formula & space group & theory & remark & computed onset above band gap [eV] & onset of direct absorption at 10 per μm [eV] & direct absorption at 589 nm [per μm] & efficiency of an ideal solar cell 0.5 μm thick by direct absorption [%] \\
\hline
KAlSb₄ & Pnma & r2SCAN+rVV10 shifted to the HSE06 gap & - & 0.12 & 2.03 & 12 & 20.1 \\
ThH₂S & Pmmn & r2SCAN shifted to the HSE06 gap & - & 0.45 & 3.57 & 0.00 & 5.0 \\
AgSO₄·H₂O & P1̄ & r2SCAN shifted to the HSE06 gap & - & 0.05 & 2.24 & 0.00 & 16.1 \\
Ag2SnTe2S & Cmc21 & r2SCAN+rVV10 shifted to the HSE06 gap & - & 0.14 & 1.34 & 16 & 17.2 \\
HfVO₄ & I4₁md & r2SCAN+U shifted to the HSE06 gap & - & 0.14 & 3.97 & 0.00 & 10.2 \\
PbHgPuBr₆ & P312 & r2SCAN+rVV10 shifted to the HSE06 gap & - & 0.24 & 1.04 & 4.3 & 19.7 \\
LaYTe₃ & Cmcm & r2SCAN+rVV10 shifted to the HSE06 gap & - & 0.97 & 2.43 & 6.2 & 7.6 \\
SbAtBr₂ & C2/m & r2SCAN+rVV10 shifted to the HSE06 gap & - & 0.07 & 2.68 & 0.00 & 16.4 \\
Sn₃Se₂I₂ & C2/m & r2SCAN+rVV10 shifted to the HSE06 gap & - & 0.14 & 1.73 & 23 & 25.8 \\
BaUHfS₆ & P3̄1c & r2SCAN+rVV10 shifted to the HSE06 gap & - & 0.26 & 2.86 & 0.00 & 11.4 \\
LiNiO₂ & C2/m & r2SCAN+U shifted to the HSE06 gap & - & 0.45 & 2.65 & 0.00 & 8.5 \\
La₆TiGe₂S₁₄ & P3 & r2SCAN shifted to the HSE06 gap & - & 0.13 & 2.56 & 1.0 & 26.3 \\
Cs₃PmAc₂Te₆ & C2/m & r2SCAN+rVV10 shifted to the HSE06 gap & 4f levels left out & 0.45 & 2.89 & 0.00 & 6.5 \\
PbN₂S₂ & P2₁2₁2₁ & r2SCAN+rVV10 shifted to the HSE06 gap & - & 0.30 & 2.31 & 1.7 & 19.2 \\
LaAuSnTe3 & Cmcm & r2SCAN+rVV10 shifted to the HSE06 gap & - & 0.80 & 1.54 & 28 & 10.0 \\
Sr8AuSb5 & I-4 & r2SCAN+rVV10 shifted to the HSE06 gap & - & 0.17 & 1.50 & 23 & 28.3 \\
TlRe₆Se₈Cl₃ & P1̄ & r2SCAN shifted to the HSE06 gap & - & 0.04 & 2.46 & 0.00 & 17.6 \\
KTl₂TiBr₆ & P1̄ & r2SCAN+U+rVV10 shifted to the HSE06 gap & - & 1.15 & 3.77 & 0.00 & 2.7 \\
RbSrPSe₄ & P2₁/m & r2SCAN+rVV10 shifted to the HSE06 gap & - & 0.40 & 3.48 & 0.00 & 5.9 \\
V(SH)S & P2₁/m & r2SCAN+rVV10 shifted to the HSE06 gap & - & 0.09 & 2.12 & 8.6 & 26.7 \\
Mn₅VO₁₂ & C2/m & r2SCAN+U+rVV10 shifted to the HSE06 gap & - & 0.18 & 3.81 & 0.00 & 8.2 \\
Fr₂YbCl₄ & I4/mmm & r2SCAN+rVV10 shifted to the HSE06 gap & - & 0.87 & 4.05 & 0.00 & 5.5 \\
C₃₂H₂₂CuN₈O₄S₄ & P1 & r2SCAN+rVV10 shifted to the HSE06 gap & - & 0.03 & 2.87 & 1.3 & 20.0 \\
Na3La2PrTe6 & C2/m & r2SCAN+rVV10 shifted to the HSE06 gap & 4f levels left out & 0.78 & 2.76 & 0.00 & 6.0 \\
Bi₂O₃ & P1 & r2SCAN shifted to the HSE06 gap & - & 0.04 & 3.27 & 0.00 & 8.7 \\
Ca₂TaWN₅ & Cmc2₁ & r2SCAN shifted to the HSE06 gap & - & 0.14 & 2.95 & 0.00 & 7.6 \\
LiTlI₄ & I4̄ & r2SCAN shifted to the HSE06 gap with spin–orbit coupling & - & 0.05 & 2.27 & 5.2 & 23.9 \\
Sr₅N₂S₂ & C2/m & r2SCAN+rVV10 shifted to the HSE06 gap & - & 0.43 & 2.82 & 1.1 & 16.2 \\
TlErTe2 & R-3m & r2SCAN+rVV10 shifted to the HSE06 gap & 4f levels left out & 1.58 & 3.04 & 0.00 & 3.6 \\
RbWF6 & P-1 & r2SCAN+U shifted to the HSE06 gap & - & 3.96 & 6.25 & 0.021 & 0.9 \\
LiAg₂IrF₈ & P2/m & r2SCAN+rVV10 shifted to the HSE06 gap & - & 0.04 & 0.72 & 1.7 & 18.9 \\
Ir(SH)Se & P3m1 & r2SCAN+rVV10 shifted to the HSE06 gap & - & 0.27 & 2.80 & 0.00 & 8.9 \\